Simulation summary

[PBE0-D3(BJ)/SMD//B3LYP-D4] H2SO4-mediated Hf–O bond scission in the HfO2 model cluster Hf(OH)3-OHf(OH)3 in water, 3 further explicit waters, etchant at 1 mol/L, its parts already together, an alternative to the lowest path found, a path on which the metal first binds the new group (remark: this method missed its lab check; the metal has fewer neighbors than in many solids, so may react far more easily than its film; the metal may hold too few waters; ωB97M-V's barriers on metals are below measured ones; forms with a further bridge, which can be much lower, were left out): maximum Gibbs energy rise from the reactants or any minimum to a later transition state at 25 °C = 49.6 kJ mol⁻¹
[ωB97M-V//r²SCAN+rVV10] CF2 adsorbed on fluorinated α-Al2O3(0001), with 5.1 terminal F and 5.1 bridging F per nm², coverage 0.73 per nm², intact (remark: not checked against measurements): E_ads (negative for stable adsorption) = -0.93 eV
[RPBE//r²SCAN+rVV10] H-covered 4H-SiC(0001) face (H:Si = 1:1 in the top layer) after 9.2 H per nm² are replaced by I, reaction H(surface) + 1/2 I2(g) → I(surface) + 1/2 H2(g), 0.98 nm² cell (remark: r2SCAN+rVV10 missed its lab check on metals; a rebuilt layer, which a real surface needn't reach; on the hexagonally stacked one of this polytype's two terraces): integral reaction energy at this coverage, averaged from zero coverage = 0.48 eV
[r²SCAN-D4/SMD//B3LYP-D4] aqueous cleavage of the Si-N bond of Si(SiH3)2(NH2)-NHSiH3 (a cluster model of silicon-rich nitride) by water (helped by H3PO4), 3 further explicit waters, etchant at 1 mol/L, associative path (remark: this method missed its lab check; no saddle was found, so a constrained structure stands in for it): G(TS1) − G(separated reactants) for Si–O formation at 25 °C = 16.6 kJ mol⁻¹, Gibbs free energy of TS6 (Si-N bond cleavage) relative to the separated reactants at 25 °C = -11.9 kJ mol⁻¹
[optB88-vdW//rev-vdW-DF2] reaction Ti(cyclo[CCHCHCHCH])Cl3* → TiCl3* + cyclo[CCHCHCHCH]* on Si/Ti-terminated C54-TiSi2(131) (axes a < b < c) (remark: this method puts whole depositions too far uphill; an adsorbate's ring lies on the surface, and has nearly left its metal; close to its periodic image, so may depend on the cell's size): reaction energy with each species adsorbed separately = -1.47 eV
[LC-ωPBE-D3(BJ)/SMD//B3LYP-D4] wet-etch step in which HF in water breaks the Si-C bond of the SiC or SiCO model cluster Si(OH)3-CH2SiH3, 6 further explicit waters, etchant at 1 mol/L, dissociative path (remark: this method missed its lab check; no saddle was found, so a constrained structure stands in for it): ΔG(separated reactants → TS3, 25 °C) for Si–F formation coupled with 2 H transfers = 156.9 kJ mol⁻¹
[r²SCAN] amorphous indium gallium oxide with an atomic In:Ga ratio of 1:2, In atom (bonded to 6 O; 2.61 Å from the defect) at interstitial H (charge +1; as a hydroxyl; nearest metals Ga at 2.3 Å, In at 2.6 Å, In at 2.6 Å, Ga at 2.7 Å and Ga at 2.7 Å) (remark: not checked against measurements; a learned potential made the glass; without the cell's charged background, about 0.2 eV higher per unit of positive charge; with the core hole its sign may differ): In 1s binding energy shift without final-state effects, relative to the In average in the defect-free film = 0.19 eV, initial-state In 1s core-level shift (CLS) from the same atom's binding energy in the pristine structure = 0.22 eV
[r²SCAN with semicore states] amorphous indium zinc oxide with an atomic In:Zn ratio of 2:1, In atom (bonded to 6 O at 2.05 to 2.28 Å), defect-free, quenched sample 6 (remark: such values missed their lab check, which had only other elements; a learned potential made the glass): QCC C_Q for In-115 = -248 MHz
[r²SCAN] amorphous In-Ga-Zn oxide (In:Ga:Zn = 4:1:1), O atom (bonded to 2 In, 1 Ga and 1 Zn; 3.16 Å from the defect) at interstitial H (charge -1; as a hydroxyl; nearest metals In at 2.4 Å, Ga at 2.5 Å, In at 2.5 Å, In at 2.6 Å and Zn at 2.7 Å) (remark: such values missed their lab check; a learned potential made the glass; it may ionize in a larger cell; metals trap two of the electrons, and in HSE06 such forms are almost never as stable as charge +1; includes a lasting rearrangement of the glass): NQCC C_Q for ¹⁷O = 1.63 MHz, ηQ = 0.10
[HSE] defect-free O site near the interface of a-SiO2 on the β-Ga2O3(-201) surface, 5.7 Å into the amorphous SiO2 from interface 1, total charge +1, reaction: O-H → H on another O, sought towards the channel's middle (remark: one path at one site in one model; not checked against measurements): forward energy barrier = 1.16 eV, ETS − EFS = 0.96 eV, reaction energy ΔEr (EFS − EIS) = 0.19 eV
[RPBE//r²SCAN+rVV10] (110) surface of RuAl with 4.0 terrace Cl per nm², etch step *RuCl3 + *Cl → RuCl4(g) (the Ru is an adatom, and takes Cl from the terrace), 1.00 nm² cell (remark: not checked against measurements; its electronic state is in doubt; r2SCAN+rVV10's magnetism here may be an artefact): reaction energy to the adsorbed products, before desorption = -0.44 eV
[optB88-vdW//rev-vdW-DF2] MoBr4* → MoBr3* + Br* on Mo(110) already carrying 10.7 × 10¹⁴ CO/cm², 1.12 nm² cell (remark: the same calculation in rev-vdW-DF2 missed its lab check on clean surfaces' barriers; the clean surface's value is doubtful; it binds differently on the clean surface): difference in gas-referenced transition-state energy between the covered and clean surfaces (covered − clean) = 4.81 eV
[r²SCAN+rVV10] amorphous HfO2 with 6.7 F per nm², surface Hf atom (bonded to 3 O and 3 F, and to O of the adsorbate; 2.7 Å below the adsorbate-free surface's top heavy atom) beside intact adsorbed Mo(CO)6, coverage 0.84 per nm² (remark: one small patch, and a learned potential made the glass; the surface is metastable, as it has a lower form): min. Hf-O bond distance = 1.95 Å, Hf-O bond length (max) = 2.03 Å, min. Hf-F bond distance = 2.20 Å, Hf-F bond length (max) = 2.24 Å, hafnium–oxygen bond distance to the adsorbate = 2.38 Å
[binary-encounter-Bethe (BEB) theory on Hartree-Fock orbitals with an ωB97M-V threshold] gaseous TaF5(NCMe), name: (acetonitrile)pentafluorotantalum (remark: not checked against measurements; its ionization threshold is unsure): ⟨σ_ion v⟩ for Maxwellian electrons at kT_e = 2 eV = 2.5e-17 m³/s, ⟨σ_ion v⟩ for Maxwellian electrons at kT_e = 3 eV = 4.6e-16 m³/s
[PBEsol ΔSCF on r²SCAN+rVV10 geometries] hydroxylated hexagonal La2O3(0001), with 10.0 OH per nm², N atom (in C9H17N2Zr; bonded to 2 C and Zr; accepting an H bond from O; one of 2 alike) of the adsorbed product of the step O-H* + ZrCp(NMe2)3 → O-Zr(C5H5)(NMe2)2* + HNMe2, coverage 0.83 per nm² (remark: not checked against measurements; one of several forms of this termination; the surface is metastable, as it has a lower form; the product may have lower forms; a little less sure, as it converged slowly): N 1s core-level shift (CLS) vs. gas-phase CpZr(NMe2)3 N bonded to 2 C and Zr, mean of 3 alike atoms = -1.74 eV
[HSE] InGaZnO4 (P2/m), Al on Zn's site next to Li on Zn's site, with its cations ordered, net spin 1 μB at charge +1 and 0 μB at charge 0 (remark: such energies were too low in their lab check): vertical emission energy for radiative capture of an electron by the defect in charge state +1 = 1.33 eV, Franck-Condon photoionization energy for hole release from charge +1 = 1.69 eV
[HSE06 ΔSCF on r²SCAN geometries] amorphous gallium zinc oxide with an atomic Ga:Zn ratio of 2:1, O atom (neighbours Ga at 1.81 Å (which has 4 O), Ga at 1.92 Å (4 O), Zn at 2.05 Å (3 O); 2.45 Å from the defect) at interstitial H (charge -1; as H on metal; nearest metals Zn at 1.6 Å, Ga at 1.9 Å, Ga at 2.9 Å, Ga at 2.9 Å and Ga at 3.0 Å) (remark: not checked against measurements; a learned potential made the glass; usually not the lowest form at this charge; without the cell's charged background, about 0.2 eV higher per unit of positive charge): O 1s binding energy relative to the average for oxygen in the defect-free film = -0.89 eV
[r²SCAN] amorphous Ga2O3, O atom (bonded to 3 Ga; 2.70 Å from the defect) at interstitial H (charge -1; as H on metal; nearest metals Ga at 1.5 Å, Ga at 2.6 Å, Ga at 2.6 Å, Ga at 2.7 Å and Ga at 3.4 Å) (remark: such values missed their lab check; a learned potential made the glass; usually not the lowest form at this charge): NQCC C_Q for ¹⁷O = 4.01 MHz, ηQ = 0.59
[r²SCAN+rVV10] isolated NO molecule on an unsupported 1H-MoS2 monolayer containing a vacancy of one Mo together with all six of its S neighbours, dissociated and chemisorbed (remark: one such state, which may not be the lowest): COM distance from the sheet midplane = 0.21 Å, in-plane c.m. offset from the middle of the defect = 0.87 Å, Bader charge of the molecule's atoms together = -2.10 e, smallest separation between nitrogen in the molecule and molybdenum in the sheet = 1.83 Å, smallest separation between oxygen in the molecule and molybdenum in the sheet = 1.91 Å, N-O distance between the molecule's formerly bonded atoms = 2.921 Å
[HSE06 on r²SCAN geometries] amorphous indium gallium oxide with an atomic In:Ga ratio of 3:1, In atom (bonded to 6 O; 3.06 Å from the defect) at interstitial H (charge +1; as a hydroxyl; nearest metals Ga at 2.4 Å, In at 2.6 Å, In at 2.7 Å, In at 2.8 Å and In at 3.1 Å) (remark: such values missed their lab check, which had only other elements; a learned potential made the glass): QCC C_Q for In-115 = 139 MHz
[ωB97M-V//ωB97X-D3(BJ)] gas-phase ion-pair formation e⁻ + P(NEt2)2(OH) → P(NEt2)2⁺ + OH⁻ + e⁻ (remark: not checked against measurements): 0 K thermochemical limit for the reaction = 7.67 eV
[r²SCAN-D4/SMD//B3LYP-D4] wet-etch step in which H3PO4 in water breaks the Ge-O bond of Ge(OH)3-OSiH3 (cluster model of the oxide formed on SiGe), 1 further explicit water, etchant at 1 mol/L, associative path (remark: this method missed its lab check): relative free energy of the product complex (PC) at 25 °C, with the sum of the isolated reactants set to zero = 10.9 kJ mol⁻¹
[r²SCAN on r²SCAN+rVV10 geometries] OH-terminated anatase TiO2(001) (4.7 terminal OH nm⁻²), intact adsorbed Si(nPr)(OMe)3, coverage 0.78 per nm² (remark: the real surface's full reconstruction is left out): ΔVL on adsorption with respect to the adsorbate-free substrate = -0.84 eV
[r²SCAN] oxygen-vacancy–fluorine complex near the interface of m-HfO2(001) grown on a-SiO2, 0.7 Å into the monoclinic HfO2 from interface 1 (remark: one site in one model; its rebonding leaves an atom further out short of a bond; not checked against measurements): binding energy (positive if bound) relative to interstitial F 3.4 Å into the monoclinic HfO2 (Fermi level at the CBM of monoclinic HfO2) = 2.37 eV
[r²SCAN on r²SCAN+rVV10 geometries] hydroxylated wurtzite ZnO(0001), with 5.6 bridging OH per nm², F atom (in ClF2; bonded to Cl, and to Zn of the surface) of reacted ClF3 (split into ClF2 (on O and Zn) and F (on Zn)), coverage 0.92 per nm² (remark: the slab has an unscreened polarization field; other products may be lower): Bader atomic charge q(F) in the electronic ground state = -0.61 e
[r²SCAN] cubic SiC (3C, F-43m) with 3.7% of the carbon atoms replaced by indium (1.8×10²¹ cm⁻³), periodic array of neutral dopants, at the undoped r2SCAN lattice, no spin-orbit coupling (remark: not checked against measurements): VBM spin splitting (minority − majority) = 0.009 eV
[LDA] Mg-doped AlN in the planar-constrained layered hexagonal phase (18.8% cation substitution, compensating vacancies at 6.25% of N sites), stress-free, one quasi-random Al39Mg9N45 cell (remark: not checked against measurements): total energy relative to the wurtzite structure = 55.1 meV per formula unit
[GGA-PBEsol] In diffusion along the coincidence-site-lattice interface between Cu(111) and Ru(0001), matched at 13:12 surface cells, rotated by 16.1°, Ru strained by -2.7% and -2.7% (remark: the same calculation in r2SCAN missed its lab check; an idealized interface): Q ∥ [-101] (incl. any defect formation) = 1.58 eV, Q ∥ [1-21] (incl. any defect formation) = 1.58 eV, change in diffusion activation energy from bulk to boundary (direction of lowest activation energy) = -0.22 eV, activation energy in the easiest direction minus the bulk value, plus the segregation energy = -0.51 eV
[harmonic transition-state theory on rev-vdW-DF2] reaction chd* → cyclo[CH2CHCHCHCHCH]* + H* on Ir(111) precovered with 1.9 (EtCp) per nm², 1.61 nm² cell, chd: 1,3-cyclohexadiene (remark: this method missed its lab check on clean surfaces' barriers; any barrier to entering the layer is left out; may be too fast, as any rise to the separated fragments isn't counted): log10 of the reactive sticking coefficient at 300 °C, neglecting site blocking by the layer = 0.0
[optB88-vdW//rev-vdW-DF2] CH3C(CH2)NCH2 on the Ni/Si-terminated NiSi(010) surface (b < a < c setting) (remark: the same calculation in rev-vdW-DF2 missed its lab check): adsorption energy (negative values indicate binding) = -3.43 eV, formation energy (gas-phase references: CH4, NH3, H2) = 2.00 eV
[PBEsol ΔSCF on HSE06 geometries] Si2N2O on Si(001), N atom (bonded to 2 Si at 1.66 to 1.69 Å with an angle of 138°; 3.5 Å from the defect's centre; 0.3 Å into the Si from the interface) at an N vacancy (charge -1; 3.2 Å into the amorphous Si2N2O from the interface) in a stack (remark: atoms' shifts narrowly missed their lab check; one small model of the interface; includes this model's interface dipole): N 1s CLS vs. mean BE inside defect-free a-Si2N2O = -2.36 eV, initial-state component of the N 1s binding-energy shift, referenced to the average peak position inside the pristine a-Si2N2O = -1.17 eV, total minus initial-state N 1s BE shift, both measured from the mean line inside the amorphous Si2N2O with the defect absent = -1.19 eV
[r²SCAN] O vacancy with added 2 H near the interface of SiO2 on the polar faces of 4H-SiC, 3.1 Å into the amorphous SiO2 from interface 1, the Si face, (0001), of 4H-SiC against SiO2 (remark: one site in one model; its depth differs with its charge; this method missed its lab check): relaxed Si-H bond length, charge 0 = 1.455 Å, harmonic wavenumber of the Si-H stretching vibration for charge state 0 = 2369 1/cm, fundamental Si-H stretch frequency (anharmonic), charge state 0 = 2305 1/cm, harmonic ω(Si-D) at charge state 0 = 1705 1/cm, anharmonic Si–D stretching-mode wavenumber (q = 0) = 1671 1/cm